Compound & Space group & Case & Method & Remark & Calculated band gap [eV] & measured \\
\hline
intermetallic ZrTaV$_{4}$ & No. 216 & - & PBEsol+DMFT & - & 0.00 & - \\
Pt$_{2}$Ti$_{2}$GeSi & No. 160 & - & B3LYP & - & 2.03 & - \\
Zr$_{2}$CO & No. 166 & under uniaxial strain of +1% in the [0001] direction & HISS+SOC & - & 0.00 & - \\
indium gallium aluminum phosphide (InGa$_{3}$Al$_{2}$P$_{6}$) & No. 21 & - & DFT (r2SCAN) & - & 1.88 & - \\
Cs2AlH5 & P4/mmm & - & GW (G₀W₀@r²SCAN) & - & 4.34 & - \\
Hg$_{4}$ZnSnSe$_{4}$Te$_{2}$ & No. 8 & at 4 GPa & PBEsol+D3 & doubtful: the gap is so narrow that the bands may be crossed or inverted & 0.09 & - \\
Ga$_{5}$PAs$_{2}$Sb$_{2}$ & No. 160 & - & hybrid DFT (HSE06) & - & 0.20 & - \\
Hg4SSeTe2 & R-3m & at 1.5 GPa & hybrid DFT (HSE06) & - & 0.00 & - \\
CaMg5P4 & P-3m1 & +0.8% biaxial strain in the (0001) plane & PBEsol+D3 & - & 1.00 & - \\
Ca$_{3}$SeC$_{3}$ & No. 187 & - & B3LYP & - & 2.43 & - \\
yttrium zirconium tin carbide (YZrSnC) & No. 164 & - & DFT (PBEsol) & - & 0.00 & - \\
intermetallic LaYAuZn & No. 216 & - & SOGGA & - & 0.00 & - \\
rocksalt MgSe & No. 225 & - & hybrid DFT (HSE06) & - & 2.66 & MgSe (zinc blende, F-43m): band gap = 4.05 eV (300 K) \\
Sr$_{4}$AsBiO & No. 107 & - & hybrid DFT (HSE06) & - & 1.68 & - \\
strontium calcium oxide (Sr$_{3}$CaO$_{4}$) & No. 65 & - & hybrid DFT (HSE06) & - & 4.79 & - \\
intermetallic VCu & No. 65 & - & BEEF-vdW & - & 0.00 & - \\